{"compound": "subsurface interstitial C under the Co/Si-terminated CoSi2(110) surface", "system": "1.2 C atoms/nm², most stable site up to 2.15 Å deep", "method": "rev-vdW-DF2", "C vibrational frequency (lowest of three modes, frozen lattice) [cm^-1]": 309, "second lowest of the three C normal-mode frequencies in a rigid host [cm^-1]": 448, "frequency ν of the stiffest of the three localized C modes with the host held fixed [cm^-1]": 819}
{"compound": "C/Ir(111) penetration TS", "system": "C coverage 1.7 × 10¹⁴ cm⁻², lowest-energy adsorption site ↔ lowest-energy subsurface site no deeper than 2.15 Å", "method": "rev-vdW-DF2", "C local-mode frequency, lower of two normal to the migration path, host frozen [cm^-1]": 565, "C local vibrational mode (LVM) frequency, higher of two normal to the migration path, host frozen [cm^-1]": 840}
{"compound": "C(ads) on the (Ni,Si)-terminated (111) face of NiSi", "system": "axes b < a < c, 1.3 C atoms/nm², most stable site", "method": "rev-vdW-DF2", "C vibrational frequency (lowest of three modes, frozen lattice) [cm^-1]": 424, "second lowest of the three C normal-mode frequencies in a rigid host [cm^-1]": 611, "frequency ν of the stiffest of the three localized C modes with the host held fixed [cm^-1]": 707}
{"compound": "adatom of carbon on the (0001)-oriented ruthenium surface", "system": "carbon in the energetically favored site, area density 1.7 nm⁻²", "method": "rev-vdW-DF2", "C vibrational frequency (lowest of three modes, frozen lattice) [cm^-1]": 498, "second lowest of the three C normal-mode frequencies in a rigid host [cm^-1]": 511, "frequency ν of the stiffest of the three localized C modes with the host held fixed [cm^-1]": 584}